Computed values

bare anatase TiO2(101), etch step *OH + *OH → *O + H2O(g) (H2O forming from OH and a neighbouring OH; once the site has reacted with 2 HBr), 1.16 nm² cell by RPBE//r²SCAN+rVV10 (remark: not checked against measurements; the initial surface may have a lower form) => ΔE_rxn (to separated products) 0.58 eV, reaction energy to the adsorbed products, before desorption 0.38 eV
(2×1) Si₀.₅Ge₀.₅(100) with one hydrogen atom chemisorbed on each atom of the surface dimers, etch step (*GeH)(*Si)2SiH + H2O2(g) → (*GeH)(*Si)SiH(OH) + *Si(OH) (H2O2 breaking the Si-Si back bond), Si site, nearest neighbors before the step: H 1.49 Å, Si 2.35 Å, Si 2.36 Å, Ge 2.46 Å, bond broken: 2.36 Å, cell area: 1.22 nm² by rev-vdW-DF2//r²SCAN+rVV10 (remark: not checked against measurements; one random arrangement of the alloy) => energy change on forming the product from the separated reactants -3.98 eV
surface reaction Ru(CH₂C(CH)CH₂)(CO)₃(ads) → Ru(CO)₃(ads) + CH₂C(CH)CH₂(ads) on RuAl(110) with mixed Al/Ru termination by RPBE//rev-vdW-DF2 (remark: this method puts whole depositions too far uphill; a ligand is bound by another atom than usual) => ΔEr (each adsorbed species calculated separately) 0.21 eV
the reaction CH3CO* → CH3* + CO* on Rh(100) by optB88-vdW//rev-vdW-DF2 (remark: not checked against measurements) => ΔEr (each adsorbed species calculated separately) -0.16 eV
SiH₃CH₃* dissociation to CH₃* and SiH₃* on the Si-terminated CoSi₂(111) surface at a precoverage of 5.4 Co nm⁻², 1.12 nm² of surface per periodic cell by RPBE//rev-vdW-DF2 (remark: not checked against measurements; an adsorbed state may be short-lived; it may split as it lands; the program warned about an electronic state) => ΔEr (each adsorbed species calculated separately) -0.38 eV
decomposition of surface-bound HCOOH to surface-bound HCOO and H on Ir(211) with 9.1 coadsorbed CO per nm², 1.09 nm² of surface per periodic cell by r²SCAN+rVV10//rev-vdW-DF2 (remark: not checked against measurements) => ΔEr (each adsorbed species calculated separately) -0.70 eV
decomposition of surface-bound HCHO to surface-bound CH₂ and O on Mo(110) with 2.9 coadsorbed (CH₃)₃CN per nm², 1.75 nm² of surface per periodic cell by rev-vdW-DF2 (remark: not checked against measurements) => ΔEr (each adsorbed species calculated separately) -1.72 eV
a-SiO₂ at a surface coverage of 4.1 OH/nm², reaction O-H* + O-Al(NMe2)2* → (O)2Al(NMe2)* + HNMe2 (later ligand exchange; following O-H* + Al(NMe2)3 → O-Al(NMe2)2* + HNMe2; the grafted Al is bonded to one O and one OH of the surface), calculated in a cell of 1.45 square nanometers by RPBE//r²SCAN+rVV10 (remark: not checked against measurements; one patch of a glass that a learned potential made) => energy of reaction to the separated products at the best site found -0.30 eV
the reaction AlH2(N(CH3)3)* → AlH2* + N(CH3)3* on Pt(111) by rev-vdW-DF2 (remark: this method puts whole depositions too far uphill; a pose with a barely broken bond is lower; a bond is so stretched that an adsorbate may be little more than its pieces) => ΔEr (each adsorbed species calculated separately) -3.10 eV
*NH₂ → *NH + *H on Ni₂Al₃(10-11) (Al-terminated) by optB88-vdW//rev-vdW-DF2 (remark: not checked against measurements) => ΔEr (each adsorbed species calculated separately) -0.14 eV
iodine loss from adsorbed SiICH₃ (SiICH₃* → SiCH₃* + I*) on the Mo/Si-terminated (110) slab of tetragonal MoSi₂ by RPBE//rev-vdW-DF2 (remark: not checked against measurements) => ΔEr (each adsorbed species calculated separately) -0.59 eV
the reaction Cu(acac)2* + H* → Cu(acac)* + Hacac* on Al/Cu-terminated η2-CuAl(001) (axes b < c < a), Hacac: acetylacetone (enol), acac: acetylacetonate by r²SCAN+rVV10//rev-vdW-DF2 (remark: this method puts whole depositions too far uphill) => ΔEr (each adsorbed species calculated separately) -0.79 eV
CHCHCHCHC* → CCHCHCHC* + H* step on the (101) face of Al/Cu-terminated θ-CuAl₂ by rev-vdW-DF2 (remark: not checked against measurements) => ΔEr (each adsorbed species calculated separately) 0.40 eV
Cl-covered Si(111), reaction BH3(g) + Cl* → BH2* + HCl(g) (exchange with a surface group; the two bonds swap partners) at a surface Si atom, 1.15 nm² cell by r²SCAN+rVV10 (remark: not checked against measurements) => reaction energy ΔE, separated reactants → separated products 0.68 eV
reaction Zr(CH3CH(CH2)CH3)I3* + H* → ZrI3* + CH3CH(CH3)CH3* on Al-terminated D023-ZrAl3(110) by RPBE//rev-vdW-DF2 (remark: this method puts whole depositions too far uphill) => ΔEr (each adsorbed species calculated separately) -0.63 eV
the reaction SiH3N(CH3)2* → N(CH3)2* + SiH3* on Si-terminated TaSi2(10-12) precovered with 11.8 Si per nm², 1.53 nm² cell by rev-vdW-DF2 (remark: not checked against measurements) => ΔEr (each adsorbed species calculated separately) -0.62 eV
the reaction HfCpCl3* + SiCl3* → HfCpCl2* + SiCl4* on Si-terminated HfSi(210) (axes b < c < a) by r²SCAN+rVV10//rev-vdW-DF2 (remark: this method puts whole depositions too far uphill) => ΔEr (each adsorbed species calculated separately) 1.77 eV
clean monoclinic ZrO₂(001) surface, etch step *OH + *OH → *O + H2O(g) (H2O forming from OH and a neighbouring OH; once the site has reacted with 2 HBr), simulation cell with a 1.07 nm² cross-section parallel to the surface by RPBE//r²SCAN+rVV10 (remark: not checked against measurements; the initial surface may have a lower form; the product is barely a minimum; the surface is metastable, as it has a lower form) => reaction energy to the adsorbed products, before desorption 0.01 eV
(0001) surface of fluorinated α-Al₂O₃, 15.3 F atoms/nm², ligand transfer F* + BI3 → I* + BFI2, which hands I to a top Al atom (originally bonded to 3 O and 3 F), simulation cell with a 1.37 nm² cross-section parallel to the surface by RPBE//r²SCAN+rVV10 (remark: not checked against measurements; a surface atom is also pulled from its site; the product has a lower form) => overall reaction energy, separated reactants to separated products 1.38 eV, energy of the desorbed gaseous product relative to its adsorbed state -0.32 eV